Computed values

orthorhombic HfTi₂N₂ (space group Immm, #71) by isotropic Eliashberg theory in r²SCAN → superconducting temperature by isotropic Eliashberg theory 0.3 K